DFT results

With OFR2, we obtain for the (100) surface of SrNi2Ga2 (P4/nmm) (6.3 Å film) a density of states within about 0.2 eV of the Fermi level of 0.514 states/eV per atom.